DFT results

Formula, Symmetry, Method, Remark, ΔH_f [eV atom⁻¹]
IrNaTe2, "R3m, no. 160", PET-MAD-S 1.6 (machine-learned potential), -, -0.5
Na2KCsSe2, "P4mm, no. 99", r2SCAN meta-GGA, -, -1.3
Mo5TiSb2, "P-4m2, no. 115", DFT (PBEsol), -, -0.1
AlAuHf, "F-43m, no. 216", RPA@r2SCAN, -, -0.5
ScSrSb, "P4/nmm, no. 129", r2SCAN meta-GGA, -, -0.9
Mg2Cd4ZnTe7, R3m, vdW-DF-C09, doubtful: it includes the strain energy of another functional's geometry, -0.4
LuPtSi, Pnma, DFT (PBEsol), -, -1.2
Nb3Ti2CN4, "P-6m2, no. 187", HSE06 hybrid DFT, doubtful: it includes the strain energy of another functional's geometry, -1.1